Computed values

A Ga atom (bonded to 4 O; 3.24 Å from the defect) at an O vacancy (charge 0; the missing O was bonded to 1 In, 1 Ga and 2 Zn; nearest metals Zn at 1.4 Å, Zn at 1.7 Å, In at 2.3 Å, Ga at 2.7 Å and Ga at 3.1 Å) in amorphous InGaZnO4 (cooled at 3 K/ps) was studied in DFT (r2SCAN) (remark: such values missed their lab check; a learned potential made the glass; includes a lasting rearrangement of the glass), where its nuclear quadrupole coupling constant C_Q of ⁷¹Ga equals 3.5 MHz and its asymmetry parameter of the nuclear quadrupole interaction equals 0.71.